r2SCAN meta-GGA run on Pd9SnPb2 (space group No. 164) finished: DOS near EF (about ±0.4 eV) = 0.450 states/eV per atom
r2SCAN meta-GGA run on SrMg3PbN4 (space group No. 8), +1.5% uniaxial strain parallel to [001] finished: strain energy Es = 1.177 meV atom⁻¹, axial stress under uniaxial loading (tensile positive) = 1.831 GPa
TPSS run on cubic lead cobalt tungstate finished: DOS near EF (about ±0.2 eV) = 0.458 states/eV per atom, spin polarization near the Fermi level = -99.96 %, largest atomic spin magnetic moment = 2.632 μ_B
r2SCAN meta-GGA run on Ni3RhPt2 (space group P3m1) finished: formation energy per atom = 0.07 eV/atom
DFT (PBEsol) run on ZrPtSn2S8 (space group No. 12) (remark: doubtful) finished: orientationally averaged effective hole mass (harmonic average) = 0.903 m₀
r²SCAN+rVV10 run on Pt3Nb2S8 (space group No. 164) finished: formation energy per atom = -0.73 eV/atom
MACE-MPA-0 (machine-learned potential) run on BaAg2SiS3Se (space group Cmm2) finished: largest normal-mode wavenumber at the simulation cell's Brillouin-zone center = 488.0 cm-1, ΔE vs. Cm order = 1.239 meV atom⁻¹
DFT-LDA run on BaAg2C2O6 (space group P-3) (remark: doubtful) finished: orientationally averaged effective hole mass (harmonic average) = 2.843 m₀
TASK run on SrBiFeTiO6 (space group No. 146) (remark: not the ground state) finished: total magnetic moment per atom = 0.50 μB per atom
RPA@r²SCAN run on NiCuGaAl (space group No. 216) finished: formation energy per atom = -0.32 eV/atom
OFR2 run on Pd2AuAgSn4 (space group P-3m1), +1.5% uniaxial strain along [0001], other dimensions held (remark: doubtful) finished: strain energy Es = 1.677 meV atom⁻¹
DFT (PBEsol) run on Pt7Ni5 (space group No. 25), (010) biaxial strain, ε = +2% finished: lattice parameter a = 2.749 Å, cell length b = 7.872 Å, cell length c = 7.548 Å, crystallographic density Dx = 16.87 g/cc, ⟨dNN⟩ = 2.571 Å, shortest Ni–neighbor distance in the first coordination shell = 2.551 Å
DFT (PBEsol) run on SrAu5Zn (space group No. 119) finished: cell volume per atom = 19.3 A^3/atom
vdW-DF2 run on PdSiSe3 (space group No. 12) finished: calculated direct gap Eg,dir = 1.207 eV
HSE12 run on IrNiCu2Ag3 (space group No. 8) finished: DOS near EF (about ±0.2 eV) = 0.353 states/eV per atom
G0W0+BSE run on LiScZr2O6 (space group R3) finished: binding energy Eb of the lowest-energy direct exciton = 0.805 eV, E_opt (first bright exciton) = 5.662 eV, n at 589 nm including e–h interaction = 2.151
WC run on V2MoAl (space group P42/mmc) finished: DOS near EF (about ±0.2 eV) = 1.469 states/eV per atom
DFT (PBEsol) run on Ca3In3Sn2VO14 (space group No. 150) finished: cell volume per atom = 14.1 A^3/atom
PET-OMAD-S (machine-learned potential) run on Mg3Al2S6 (space group R3) finished: GH = 17.87 GPa, Young's modulus (Voigt–Reuss–Hill average) = 46.41 GPa, C11 = 58.83 GPa, C12 = 24.93 GPa, C13 = 26.44 GPa, C33 = 74.21 GPa
PET-OMat-S (machine-learned potential) run on PbGe3SSe3 (space group No. 8) finished: GH = 16.24 GPa, Young's modulus (Voigt–Reuss–Hill average) = 41.49 GPa, νH = 0.278, polycrystalline longitudinal elastic wave velocity vl = 3.032 km s⁻¹, transverse acoustic velocity vT in polycrystalline form = 1.683 km s⁻¹, θD from the mean sound velocity = 190.5 K
DFT-LDA run on Ag2Zn2AlGaSe6 (space group No. 1), -1.5% uniaxial strain parallel to [010] finished: calculated band gap = 0.15 eV
r2SCAN meta-GGA run on Hf3Ti3Ge2Si (space group P-62m) finished: calculated band gap = 0.00 eV
r2SCAN meta-GGA run on Sr10N4SeS3 (space group No. 1), (010) biaxial strain, ε = -1% finished: cell volume per atom = 25.1 A^3/atom
HSE06 hybrid DFT run on Hf3TiO8 (space group No. 166), at a pressure of 4 GPa finished: lattice parameter a = 3.508 Å, cell length c = 34.01 Å, crystallographic density Dx = 9.776 g/cc, ⟨dNN⟩ = 2.109 Å, shortest O–neighbor distance in the first coordination shell = 2.014 Å, maximum first-shell bond length around oxygen = 2.463 Å